First-principles data

With rev-vdW-DF2, we obtain for HCl/C54-TiSi2(111) (Si termination, Cl precoverage 10.3 nm⁻²) (slab area 1.36 × 10⁻¹⁴ cm² per cell) (remark: the surface itself rearranges; the layer rearranges into a lower form than its reference; an adsorbed state may be short-lived; the layer has a lower arrangement that the search missed; may include a further rebuilding of the surface) a Cl–H bond length in the adsorbate of 1.30 Å.